According to r2SCAN+rVV10 on r2SCAN geometries, one impact of a neutral 25 eV Ar atom on clean Si(100)-p(2×2) (buckled dimers) + 13.5 F/nm² (incident along the normal, aimed at a point 0.1 Å from the middle of the widest gap between the top atoms, on a line that passes 1.44 Å from F 0.5 Å below the top and 0.89 Å from Si 3.5 Å below the top, slab at 0 K, at the moment of the greatest force on the projectile) (remark: not checked against measurements; one trajectory, not a mean) has a potential energy (relative to the slab at rest and the projectile far away) of 14.30 eV.

At the RPBE on r2SCAN geometries level, one impact of a neutral 5 eV F atom on clean W(110) (incident along the normal, aimed at a point 0.1 Å from the highest W atom, on a line that passes 0.10 Å from W at the top and 1.48 Å from W 2.1 Å below the top, slab at 0 K, at the moment of the greatest force on the projectile) (remark: not checked against measurements; one trajectory, not a mean) shows a potential energy (relative to the slab at rest and the projectile far away) of 5.36 eV.

According to r2SCAN+rVV10 on r2SCAN geometries, one impact of a neutral 14.3 eV Xe atom on clean Pt(111) (incident at 45° from the normal, on a line that passes 1.71 Å from Pt at the top and 0.47 Å from Pt at the top, slab at 0 K, at the moment of the greatest force on the projectile) (remark: not checked against measurements; one trajectory, not a mean) has a potential energy (relative to the slab at rest and the projectile far away) of 4.52 eV.